Simulation summary

At the the study of adsorption in HSE06+D4 (starting from r²SCAN's structures) level, the (10-10) surface of Sr3AsP2 in P-62m shows an E_ads(O) from HSE06+D4 of -0.50 eV, an E_ads(S) from HSE06+D4 of -1.79 eV and an E_ads(O) − E_ads(S) (HSE06+D4) of 1.288 eV. At the the study of adsorption in HSE06+D4 (starting from r²SCAN's structures) level, the (0 0 1) surface of TiNi2Cu in Pmmn shows an E_ads(O) from HSE06+D4 of -1.21 eV, an E_ads(N) from HSE06+D4 of -1.07 eV and an E_ads(N) − E_ads(O) (HSE06+D4) of 0.14 eV. At the the study of adsorption in HSE06+D4 (starting from r²SCAN's structures) level, the (211) surface of Nb3As in Pm-3n shows an E_ads(O) from HSE06+D4 of -2.669 eV. According to the study of adsorption in HSE06+D4 (starting from r²SCAN+rVV10's structures), the (0 1 0) surface of HgCd2Te3 in Cc has an E_ads(O) from HSE06+D4 of 2.34 eV, an E_ads(S) from HSE06+D4 of 0.63 eV and an E_ads(O) − E_ads(S) (HSE06+D4) of 1.715 eV.